First-principles data

PBE predicts that CaAl2HfO6 in P4/mmm has an electron effective mass of 0.59 mₑ. r2SCAN predicts that YScIn2N4 in Pm has a formation energy of -1.01 eV per atom. SevenNet-0 (machine-learned potential) gives Mg2HfSnO6 in P4/mmm (remark: without LO-TO splitting) a highest optical phonon frequency at Γ of 840 cm⁻¹. r2SCAN predicts that Cs4BiNbCl12 in P-3m1 has a computed band gap E_g of 1.01 eV.